DFT results

Heusler Ru2MnSi (Fm-3m, #225) by r2SCAN+rVV10 => local spin moment on Mn 3.27 μB